Relaxed structures from a DFT study of interstitial H near the interface of SiO2 on the polar faces of Al0.25Ga0.75N

They can include metastable forms and reference structures, such as a clean host or a free molecule. Learned potentials proposed many of the starting structures, and made any amorphous part.

A periodic cell (Al20Ga59H7N75O73Si33, charge +1), relaxed in r2SCAN:
267
Lattice="11.4786 0 0 -0.4415 11.4701 0 0.8757 -0.6175 24.9292" pbc="T T T"
N 2.247 8.837 0.288
Ga 4.098 9.36 0.342
N 8.493 7.181 0.466
N 4.654 11.159 0.521
N 9.406 4.147 0.679
N 6.24 4.882 0.735
N 3.295 5.72 0.704
N 0.163 6.445 0.684
N 5.429 7.884 0.65
N 1.893 0.396 0.834
N 1.041 3.386 0.846
N 7.784 10.315 0.82
N 10.38 1.118 0.929
N 7.238 1.89 0.87
N 4.135 2.693 0.943
N 10.77 9.555 0.854
Ga 8.033 5.396 1.247
Ga 1.925 7.022 1.245
Ga 10.3 7.704 1.237
Ga 3.741 0.855 1.323
Ga 11.161 4.693 1.334
Ga 7.21 8.504 1.314
Al 1.067 10.059 1.282
Ga 6.808 0.076 1.378
Ga 9.028 2.386 1.416
Ga 2.789 3.972 1.428
Al 5.016 6.158 1.387
Al 9.494 10.844 1.444
Al 0.603 1.643 1.452
Ga 5.915 3.159 1.503
H 4.219 9.249 2.463
N 8.048 5.444 3.237
N 1.993 7.02 3.238
N 10.29 7.714 3.211
N 1.134 9.971 3.193
N 6.791 0.078 3.312
N 3.745 0.845 3.288
N 0.647 1.631 3.315
N 11.186 4.685 3.278
N 5.024 6.212 3.288
N 7.172 8.474 3.261
N 9.455 10.785 3.312
N 8.994 2.399 3.354
N 5.924 3.194 3.411
N 2.822 3.997 3.358
N 4.15 9.217 3.477
Ga 1.966 0.322 3.896
Ga 10.343 1.116 3.942
Ga 9.41 4.206 3.932
Al 6.338 4.961 3.932
Al 3.276 5.745 3.921
Ga 0.178 6.473 3.88
Ga 8.538 7.21 3.905
Al 2.358 8.741 3.947
Ga 10.796 9.495 3.872
Ga 7.679 10.262 3.943
Ga 7.234 1.873 3.984
Ga 4.134 2.656 3.959
Ga 1.044 3.427 3.952
Al 5.49 7.934 3.96
Ga 4.606 11.073 4.002
N 1.957 0.333 5.834
N 6.344 4.965 5.825
N 3.249 5.755 5.819
N 5.446 8.008 5.839
N 2.415 8.731 5.848
N 10.796 9.508 5.815
N 10.338 1.106 5.871
N 7.21 1.831 5.913
N 4.13 2.645 5.892
N 1.011 3.438 5.88
N 9.46 4.21 5.875
N 0.207 6.446 5.85
N 8.545 7.241 5.855
N 7.64 10.302 5.891
N 4.62 11.013 5.935
Al 6.792 0.086 6.523
Ga 3.71 0.844 6.516
Ga 0.634 1.618 6.491
Ga 9.002 2.394 6.473
Ga 5.916 3.179 6.509
Ga 2.795 3.955 6.473
Al 11.201 4.692 6.466
Ga 8.099 5.457 6.535
Ga 5.029 6.227 6.543
Al 1.943 6.972 6.452
Ga 10.326 7.738 6.476
Ga 7.208 8.499 6.54
Al 4.162 9.247 6.492
Ga 1.069 10.031 6.49
Ga 9.453 10.776 6.469
N 11.202 4.665 8.348
N 1.947 6.953 8.343
N 6.784 0.103 8.409
N 0.669 1.573 8.43
N 8.997 2.38 8.389
N 2.827 3.915 8.404
N 10.3 7.768 8.421
N 4.197 9.227 8.395
N 1.086 10.092 8.445
N 9.461 10.762 8.401
N 3.688 0.885 8.458
N 5.884 3.221 8.457
N 8.054 5.44 8.483
N 5.077 6.237 8.524
N 7.158 8.476 8.492
Ga 2.396 8.752 8.946
Ga 10.329 1.097 8.998
Ga 7.229 1.906 9.049
Al 4.134 2.674 8.966
Ga 9.437 4.161 9.039
Ga 0.137 6.458 8.969
Ga 7.684 10.279 9.035
Al 1.975 0.367 9.081
Ga 1.048 3.387 9.058
Ga 3.288 5.678 9.062
Ga 8.54 7.234 9.131
Ga 10.798 9.533 9.106
Ga 4.58 11.041 9.057
Al 6.34 4.944 9.158
Al 5.442 8.002 9.179
N 4.102 2.728 10.797
N 10.319 1.114 10.899
N 9.45 4.098 10.947
N 0.171 6.484 10.889
N 2.378 8.679 10.876
N 7.716 10.286 10.947
N 2.011 0.389 11.025
N 7.272 1.912 10.996
N 1.008 3.304 11
N 3.217 5.717 11.041
N 4.55 11.022 11.037
N 6.333 4.928 11.114
N 8.558 7.238 11.068
N 10.848 9.575 11.101
Al 1.891 6.949 11.223
N 5.362 8.074 11.164
Ga 6.812 0.109 11.544
Ga 3.825 1.004 11.544
Ga 11.214 4.667 11.545
Al 0.568 1.535 11.589
Al 9.039 2.365 11.58
Ga 5.836 3.078 11.598
Ga 1.201 10.05 11.611
Ga 9.454 10.828 11.572
Ga 2.763 3.887 11.675
Ga 8.178 5.402 11.681
Ga 7.238 8.533 11.709
Al 3.962 9.333 11.672
Ga 4.991 6.21 11.82
Ga 10.351 7.736 11.771
O 5.076 1.95 13.038
O 2.668 9.762 13.11
O 11.725 0.942 13.203
H 2.805 3.773 13.192
O 6.956 -0.074 13.313
O 9.322 2.122 13.271
O 11.398 5.132 13.284
H 10.561 7.852 13.284
O 8.7 5.241 13.396
O 7.541 8.901 13.477
O 4.989 6.033 13.644
O 9.099 11.025 13.758
Si 10.307 1.071 13.984
Si 7.512 10.396 14.06
Si 10.089 5.227 14.209
Si 5.202 2.257 14.649
O 3.252 7.691 14.609
Si 2.995 9.277 14.677
O 6.377 3.401 14.769
O 4.395 10.028 14.899
Si 4.127 6.357 14.967
O 3.723 2.701 15.131
O 10.151 3.992 15.243
O 2.989 5.223 15.247
O 10.094 6.545 15.189
O 10.628 1.446 15.521
O 5.607 1.005 15.573
O 6.92 10.459 15.577
O 1.149 3.228 15.693
Si 2.685 3.735 15.813
O 1.868 9.561 15.8
Si 5.371 10.902 15.849
O 7.74 5.583 15.896
Si 11.064 2.945 16.031
Si 7.11 4.068 16.066
O 5.022 6.595 16.34
Si 8.933 6.662 16.29
O 8.609 8.259 16.517
O 10.882 9.666 16.613
O 8.121 3.005 16.75
O 5.905 4.272 17.139
Si 0.929 9.399 17.126
Si 9.444 9.393 17.334
O 4.864 10.548 17.336
O 2.993 3.752 17.38
O 10.614 3.057 17.597
O 8.588 10.745 17.627
Si 5.566 5.767 17.663
O 9.447 6.181 17.753
O 1.028 7.93 17.852
Si 9.055 2.964 18.086
O 1.389 10.534 18.213
O 6.893 6.278 18.501
Si 3.104 4.607 18.722
O 4.361 5.635 18.725
O 9.865 8.912 18.833
Si 5.344 -0.453 18.879
O 8.866 1.586 18.89
O 1.787 5.531 18.902
Si 8.405 5.777 18.927
Si 8.443 0.04 18.953
O 4.445 0.89 19.081
O 8.56 4.165 19.077
O 6.866 -0.052 19.155
Si 1.345 7.055 19.202
Si 1.642 -0.37 19.732
O 3.34 3.442 19.808
O 4.429 9.729 19.773
O 2.064 1.175 19.95
O 2.58 7.802 19.932
Si 3.543 1.86 20.037
O 11.558 6.89 20.224
Si 9.925 9.843 20.167
O 11.148 10.889 20.173
O 8.882 6.497 20.296
O 8.61 10.76 20.263
Si 3.224 9.092 20.648
O 2.103 10.249 20.771
Si 10.184 7.131 21.024
O 10.032 8.722 21.312
O 4.317 1.901 21.459
O 5.767 -0.263 21.996
O 3.563 8.608 22.183
Si 5.22 1.155 22.532
O 10.138 6.477 22.55
O 1.397 7.329 23.171
O 6.473 1.844 23.323
O 5.31 4.038 23.288
O 11.468 4.251 23.27
O 2.742 4.752 23.317
O 7.455 6.244 23.276
O 10.184 1.879 23.393
O 8.766 4.059 23.374
O 4.781 6.509 23.435
Si 2.534 8.406 23.432
Ga 6.135 10.545 23.432
O 8.318 -0.563 23.454
O 1.546 0.932 23.512
O 8.645 8.326 23.53
O 5.911 8.695 23.482
Ga 1.152 5.573 23.649
O 1.921 9.909 23.576
O 10.402 10.296 23.641
O 4.128 0.636 23.684
Ga 7.019 3.629 23.723
Si 8.995 6.751 23.653
Si 10.202 3.43 23.79
Si 4.208 5.029 23.831
Si 6.217 7.14 23.794
Ga 11.289 0.572 23.878
Si 2.705 -0.039 24.002
Si 8.915 9.834 23.986
H 1.94 2.749 24.75
H 8.097 1.249 24.774
H 11.582 9.04 24.763
H 5.084 2.109 24.857

A periodic cell (Al20Ga59H7N75O73Si33, charge -1), relaxed in r2SCAN:
267
Lattice="11.4786 0 0 -0.4415 11.4701 0 0.8757 -0.6175 24.9292" pbc="T T T"
N 2.287 8.848 0.444
N 8.493 7.182 0.489
N 3.205 5.766 0.631
N 4.624 11.024 0.599
N 9.418 4.145 0.664
N 6.313 4.886 0.667
N 0.138 6.439 0.694
N 5.397 7.862 0.709
N 1.872 0.399 0.862
N 10.374 1.134 0.948
N 7.2 1.911 0.897
N 4.122 2.592 0.898
N 1.082 3.398 0.888
N 10.748 9.56 0.856
N 7.773 10.31 0.854
Ga 8.046 5.398 1.232
Ga 1.897 7.033 1.245
Ga 10.28 7.706 1.229
Ga 4.1 9.254 1.219
Ga 3.741 0.798 1.321
Ga 11.175 4.679 1.332
Ga 7.182 8.489 1.312
Al 1.044 10.06 1.289
Ga 6.784 0.088 1.357
Ga 8.994 2.394 1.404
Al 4.956 6.001 1.428
Al 9.476 10.852 1.442
Al 0.607 1.666 1.464
Ga 5.837 3.225 1.51
Ga 2.911 4 1.467
H 4.51 4.52 2.103
N 8.022 5.449 3.238
N 10.27 7.717 3.217
N 4.101 9.238 3.236
N 1.097 9.98 3.21
N 6.772 0.083 3.316
N 3.718 0.854 3.3
N 0.616 1.632 3.333
N 11.15 4.688 3.289
N 1.969 7.009 3.254
N 7.162 8.495 3.269
N 9.441 10.793 3.318
N 8.973 2.403 3.358
N 5.919 3.191 3.447
N 2.749 3.981 3.434
N 5.018 6.287 3.363
Ga 1.944 0.328 3.883
Ga 10.318 1.122 3.928
Ga 4.112 2.667 3.948
Ga 9.375 4.213 3.919
Al 6.298 4.986 3.925
Al 3.271 5.742 3.915
Ga 0.164 6.475 3.866
Ga 8.505 7.218 3.886
Al 5.427 8.019 3.889
Al 2.382 8.754 3.88
Ga 10.777 9.497 3.861
Ga 7.66 10.274 3.917
Ga 4.567 11.026 3.921
Ga 7.208 1.871 3.97
Ga 1 3.427 3.961
N 1.932 0.341 5.837
N 6.322 4.977 5.833
N 3.225 5.762 5.832
N 5.416 8.05 5.811
N 2.401 8.74 5.82
N 10.77 9.513 5.818
N 10.313 1.112 5.873
N 7.191 1.837 5.92
N 4.109 2.65 5.904
N 0.973 3.44 5.905
N 9.432 4.218 5.879
N 0.181 6.451 5.856
N 8.518 7.248 5.853
N 7.622 10.313 5.885
N 4.594 11.014 5.899
Ga 2.769 3.96 6.448
Al 1.921 6.984 6.425
Ga 9.427 10.783 6.448
Al 6.762 0.09 6.487
Ga 3.695 0.845 6.481
Ga 0.607 1.621 6.478
Ga 8.977 2.401 6.456
Ga 5.894 3.188 6.485
Al 11.171 4.699 6.458
Ga 8.074 5.466 6.518
Ga 5.007 6.258 6.495
Ga 10.299 7.742 6.453
Ga 7.177 8.512 6.503
Al 4.136 9.264 6.46
Ga 1.052 10.031 6.453
N 11.175 4.673 8.349
N 1.923 6.965 8.336
N 6.757 0.109 8.391
N 3.667 0.887 8.446
N 0.644 1.578 8.429
N 8.975 2.389 8.384
N 2.804 3.921 8.397
N 10.272 7.774 8.411
N 4.173 9.237 8.381
N 1.062 10.096 8.428
N 9.435 10.771 8.394
N 5.862 3.23 8.452
N 8.032 5.448 8.48
N 5.057 6.251 8.508
N 7.133 8.484 8.477
Al 4.112 2.68 8.94
Ga 0.111 6.467 8.943
Ga 2.376 8.764 8.919
Al 1.951 0.371 9.047
Ga 10.305 1.107 8.976
Ga 7.204 1.913 9.023
Ga 1.028 3.395 9.035
Ga 9.411 4.169 9.024
Ga 3.272 5.686 9.027
Ga 7.655 10.285 9.005
Ga 4.557 11.047 9.029
Al 6.316 4.955 9.133
Ga 8.512 7.243 9.108
Ga 10.774 9.538 9.071
Al 5.419 8.011 9.152
N 4.082 2.729 10.783
N 10.297 1.123 10.886
N 9.429 4.106 10.94
N 0.149 6.492 10.872
N 2.358 8.69 10.86
N 7.689 10.294 10.929
N 1.983 0.39 11.004
N 7.252 1.918 10.981
N 0.989 3.312 10.988
N 3.201 5.723 11.025
N 4.53 11.026 11.027
N 6.313 4.935 11.103
N 8.534 7.246 11.055
N 10.823 9.579 11.079
Al 1.873 6.955 11.177
N 5.34 8.082 11.155
Ga 6.79 0.118 11.527
Ga 3.794 1.001 11.495
Ga 11.196 4.675 11.521
Ga 9.431 10.833 11.527
Al 0.546 1.544 11.564
Al 9.016 2.371 11.563
Ga 5.817 3.085 11.58
Ga 1.172 10.051 11.571
Ga 2.745 3.894 11.657
Ga 8.158 5.41 11.666
Ga 10.329 7.742 11.747
Ga 7.216 8.543 11.691
Al 3.94 9.338 11.661
Ga 4.971 6.217 11.8
O 5.079 1.989 13.042
O 2.672 9.751 13.113
O 11.713 0.966 13.188
H 2.794 3.783 13.177
O 6.949 -0.057 13.3
O 9.303 2.135 13.259
O 11.388 5.138 13.265
H 10.538 7.859 13.261
O 8.691 5.264 13.386
O 7.526 8.918 13.463
O 4.99 6.04 13.632
O 9.091 11.039 13.758
Si 10.295 1.085 13.966
Si 7.506 10.414 14.046
Si 10.084 5.241 14.191
Si 5.211 2.28 14.648
O 3.279 7.704 14.628
Si 3.006 9.287 14.682
O 6.388 3.422 14.778
O 4.396 10.057 14.905
Si 4.144 6.364 14.965
O 3.738 2.723 15.156
O 10.154 4.006 15.229
O 2.997 5.238 15.247
O 10.102 6.554 15.179
O 10.627 1.464 15.502
O 5.618 1.025 15.573
O 6.924 10.477 15.569
O 1.156 3.243 15.686
Si 2.691 3.756 15.825
O 1.89 9.554 15.823
O 7.757 5.594 15.899
Si 5.378 10.921 15.856
Si 11.069 2.959 16.015
Si 7.126 4.08 16.073
O 5.048 6.591 16.334
Si 8.953 6.673 16.292
O 8.638 8.271 16.52
O 10.922 9.659 16.644
O 8.138 3.012 16.747
O 5.926 4.278 17.151
Si 0.969 9.398 17.167
O 4.885 10.556 17.343
O 2.974 3.794 17.394
Si 9.473 9.4 17.351
O 10.627 3.07 17.583
O 8.615 10.754 17.627
Si 5.589 5.777 17.668
O 9.471 6.186 17.748
O 1.075 7.94 17.913
Si 9.071 2.974 18.085
O 1.435 10.545 18.233
O 6.921 6.293 18.49
O 4.386 5.651 18.727
Si 3.131 4.619 18.754
O 9.875 8.916 18.848
Si 5.364 -0.451 18.894
O 8.886 1.594 18.881
Si 8.432 5.792 18.931
Si 8.47 0.044 18.96
O 1.826 5.55 18.972
O 6.893 -0.052 19.149
O 4.472 0.898 19.07
O 8.578 4.177 19.068
Si 1.381 7.074 19.283
Si 1.681 -0.36 19.759
O 3.401 3.439 19.809
O 4.441 9.74 19.784
O 2.097 1.19 19.949
O 2.604 7.826 20.019
Si 3.587 1.855 20.062
Si 9.953 9.847 20.187
O 11.18 10.888 20.164
O 8.904 6.515 20.288
O 11.572 6.891 20.266
O 8.646 10.778 20.266
Si 3.268 9.122 20.729
O 2.138 10.279 20.809
Si 10.191 7.13 21.07
O 10.064 8.728 21.323
O 4.366 1.863 21.465
O 5.823 -0.294 22.061
O 3.644 8.684 22.248
Si 5.269 1.121 22.563
O 10.109 6.461 22.567
O 5.344 4.164 23.242
O 2.75 4.718 23.215
O 1.556 7.31 23.234
O 6.169 8.62 23.202
O 6.458 1.916 23.321
O 8.796 4.071 23.302
O 11.485 4.27 23.256
O 10.217 1.899 23.362
O 7.414 6.252 23.39
O 1.554 0.88 23.501
O 4.69 6.605 23.468
Ga 6.019 10.358 23.541
O 8.204 -0.564 23.575
O 8.754 8.336 23.556
Si 2.692 8.382 23.556
O 10.339 10.35 23.636
O 4.132 0.593 23.673
Ga 7.034 3.702 23.704
Ga 1.201 5.557 23.667
Si 8.959 6.751 23.683
O 1.973 9.855 23.659
Si 10.215 3.448 23.769
Si 4.181 5.082 23.795
Ga 11.291 0.592 23.903
Si 6.147 7.203 23.861
Si 2.715 -0.069 24.029
Si 8.864 9.857 24.015
H 8.031 1.273 24.801
H 5.081 2.009 24.817
H 2.005 2.77 24.792
H 11.57 9.04 24.764

A periodic cell (Al20Ga59H7N75O73Si33, charge -1), relaxed in r2SCAN:
267
Lattice="11.4786 0 0 -0.4415 11.4701 0 0.8757 -0.6175 24.9292" pbc="T T T"
N 8.467 7.195 0.496
N 2.318 8.836 0.45
N 4.558 11.12 0.502
N 5.379 7.822 0.638
N 9.385 4.148 0.695
N 3.269 5.705 0.723
N 0.147 6.45 0.72
N 6.239 4.857 0.758
N 10.778 9.565 0.847
N 7.879 10.358 0.78
N 1.868 0.419 0.862
N 10.379 1.135 0.926
N 7.209 1.84 0.897
N 1.021 3.395 0.858
N 4.123 2.707 0.962
Ga 8.018 5.424 1.249
Ga 10.26 7.721 1.227
Ga 4.208 9.322 1.24
Ga 3.734 0.856 1.288
Ga 11.137 4.699 1.341
Ga 1.921 7.048 1.267
Ga 7.101 8.622 1.348
Al 1.078 10.058 1.28
Ga 8.99 2.368 1.402
Ga 2.772 3.974 1.434
Al 5.006 6.135 1.369
Al 9.513 10.857 1.44
Ga 6.323 11.433 1.376
Al 0.589 1.656 1.46
Ga 5.918 3.129 1.505
H 5.885 9.756 1.895
N 10.28 7.715 3.22
N 1.098 9.98 3.208
N 3.729 0.846 3.282
N 0.627 1.639 3.328
N 11.169 4.684 3.293
N 8.038 5.438 3.251
N 5.004 6.209 3.283
N 1.968 7.005 3.267
N 7.191 8.448 3.324
N 4.072 9.207 3.282
N 9.446 10.79 3.319
N 6.785 0.11 3.356
N 8.979 2.4 3.357
N 5.909 3.202 3.424
N 2.805 3.992 3.373
Ga 1.955 0.321 3.872
Ga 10.323 1.117 3.93
Ga 4.124 2.643 3.941
Ga 1.029 3.431 3.947
Ga 9.39 4.202 3.921
Al 6.32 4.973 3.918
Al 3.262 5.746 3.909
Ga 0.165 6.477 3.869
Ga 8.529 7.204 3.905
Al 5.426 7.985 3.874
Al 2.367 8.75 3.897
Ga 10.78 9.495 3.861
Ga 7.655 10.262 3.924
Ga 4.579 11.005 3.918
Ga 7.214 1.876 3.979
N 1.94 0.335 5.828
N 6.328 4.97 5.825
N 3.233 5.752 5.821
N 5.415 8.018 5.798
N 2.394 8.73 5.835
N 10.775 9.507 5.82
N 10.321 1.107 5.874
N 7.196 1.842 5.926
N 4.116 2.644 5.892
N 0.995 3.439 5.886
N 9.445 4.207 5.88
N 0.188 6.443 5.859
N 8.535 7.231 5.872
N 7.627 10.303 5.895
N 4.598 11.004 5.902
Al 1.925 6.975 6.428
Al 4.14 9.249 6.45
Ga 9.433 10.774 6.45
Al 6.767 0.084 6.482
Ga 3.702 0.835 6.478
Ga 0.619 1.617 6.469
Ga 8.985 2.394 6.46
Ga 5.899 3.184 6.489
Ga 2.783 3.953 6.452
Al 11.184 4.692 6.454
Ga 8.084 5.454 6.521
Ga 5.013 6.242 6.504
Ga 10.309 7.736 6.462
Ga 7.181 8.496 6.494
Ga 1.054 10.027 6.457
N 11.186 4.662 8.345
N 1.932 6.952 8.338
N 6.764 0.102 8.388
N 3.674 0.881 8.443
N 0.654 1.572 8.421
N 8.983 2.38 8.386
N 2.814 3.912 8.397
N 10.283 7.766 8.418
N 4.181 9.225 8.374
N 1.069 10.09 8.431
N 9.444 10.762 8.396
N 5.867 3.223 8.453
N 8.039 5.436 8.482
N 5.064 6.239 8.509
N 7.138 8.473 8.472
Al 4.12 2.67 8.942
Ga 0.12 6.456 8.946
Ga 2.384 8.755 8.916
Al 1.959 0.364 9.047
Ga 10.314 1.098 8.975
Ga 7.212 1.904 9.022
Ga 1.036 3.386 9.036
Ga 9.421 4.159 9.024
Ga 3.28 5.676 9.033
Ga 7.661 10.275 8.999
Ga 4.565 11.036 9.023
Al 6.324 4.944 9.138
Ga 8.519 7.234 9.106
Ga 10.783 9.531 9.075
Al 5.427 8.002 9.151
N 4.09 2.721 10.784
N 10.306 1.114 10.885
N 9.439 4.097 10.94
N 0.157 6.482 10.874
N 2.365 8.681 10.858
N 7.697 10.284 10.924
N 1.992 0.382 11.003
N 7.26 1.909 10.979
N 0.998 3.302 10.987
N 3.209 5.714 11.027
N 4.537 11.016 11.022
N 6.321 4.925 11.105
N 8.541 7.237 11.053
N 10.832 9.57 11.082
Al 1.881 6.947 11.179
N 5.347 8.073 11.153
Ga 6.798 0.108 11.523
Ga 3.804 0.991 11.495
Ga 11.205 4.666 11.524
Ga 9.438 10.824 11.526
Al 0.554 1.534 11.565
Al 9.025 2.362 11.562
Ga 5.826 3.075 11.581
Ga 1.181 10.043 11.573
Ga 2.753 3.884 11.659
Ga 8.167 5.401 11.666
Ga 10.335 7.733 11.747
Ga 7.223 8.534 11.689
Al 3.948 9.329 11.659
Ga 4.98 6.209 11.801
O 5.088 1.977 13.039
O 2.679 9.744 13.112
O 11.72 0.954 13.187
H 2.801 3.771 13.178
O 6.953 -0.069 13.296
O 9.311 2.124 13.257
O 11.4 5.127 13.267
H 10.541 7.847 13.261
O 8.703 5.255 13.385
O 7.531 8.908 13.461
O 4.997 6.032 13.632
O 9.095 11.029 13.757
Si 10.301 1.074 13.965
Si 7.51 10.403 14.045
Si 10.094 5.231 14.192
Si 5.219 2.272 14.646
O 3.287 7.698 14.624
Si 3.01 9.28 14.683
O 6.395 3.415 14.774
O 4.397 10.053 14.912
Si 4.149 6.356 14.963
O 3.744 2.715 15.146
O 10.161 3.995 15.228
O 3.001 5.231 15.24
O 10.112 6.544 15.18
O 10.633 1.453 15.501
O 5.627 1.02 15.572
O 6.926 10.467 15.567
O 1.162 3.232 15.683
Si 2.697 3.747 15.818
O 1.89 9.542 15.82
O 7.765 5.585 15.896
Si 5.383 10.916 15.861
Si 11.075 2.947 16.015
Si 7.134 4.071 16.07
O 5.052 6.581 16.333
Si 8.96 6.665 16.291
O 8.646 8.263 16.515
O 10.924 9.663 16.644
O 8.144 3.002 16.743
O 5.933 4.269 17.148
Si 0.97 9.395 17.167
Si 9.476 9.394 17.35
O 2.988 3.783 17.385
O 4.894 10.56 17.35
O 10.633 3.058 17.582
O 8.612 10.744 17.626
Si 5.594 5.766 17.666
O 9.476 6.177 17.748
O 1.064 7.935 17.912
Si 9.076 2.962 18.082
O 1.447 10.54 18.231
O 6.926 6.282 18.488
Si 3.13 4.612 18.743
O 4.389 5.64 18.724
O 9.879 8.907 18.843
Si 5.37 -0.458 18.906
O 8.891 1.583 18.88
O 1.824 5.543 18.949
Si 8.436 5.781 18.931
Si 8.474 0.033 18.965
O 4.482 0.893 19.09
O 8.582 4.166 19.064
O 6.899 -0.063 19.164
Si 1.376 7.063 19.277
Si 1.69 -0.371 19.76
O 3.385 3.436 19.804
O 4.443 9.726 19.782
O 2.107 1.178 19.964
O 2.604 7.811 20.006
Si 3.593 1.856 20.072
Si 9.962 9.835 20.186
O 11.186 10.88 20.153
O 8.908 6.498 20.29
O 11.575 6.863 20.269
O 8.656 10.766 20.267
Si 3.269 9.102 20.725
O 2.139 10.259 20.808
Si 10.194 7.112 21.075
O 10.08 8.71 21.312
O 4.377 1.906 21.472
O 5.757 -0.27 22.069
O 3.648 8.65 22.234
Si 5.251 1.155 22.589
O 10.101 6.454 22.576
O 1.571 7.311 23.243
O 6.129 8.616 23.181
O 5.332 4.137 23.271
O 11.47 4.283 23.297
O 2.732 4.674 23.347
O 6.467 1.912 23.352
O 10.208 1.915 23.38
O 8.77 4.078 23.373
O 7.404 6.249 23.358
O 8.211 -0.579 23.508
O 1.549 0.881 23.484
O 4.657 6.569 23.475
O 8.741 8.344 23.523
Ga 6.02 10.369 23.51
O 10.361 10.366 23.509
Si 2.722 8.374 23.568
O 4.105 0.707 23.714
Ga 7.019 3.688 23.743
Ga 1.185 5.576 23.699
Si 8.944 6.766 23.691
O 2.038 9.868 23.662
Si 10.2 3.457 23.806
Si 4.184 5.051 23.85
Si 6.127 7.192 23.819
Ga 11.287 0.589 23.874
Si 2.72 -0.047 24.03
Si 8.902 9.873 23.959
H 8.041 1.182 24.8
H 1.931 2.767 24.761
H 11.59 9.042 24.755
H 5.083 2.136 24.877
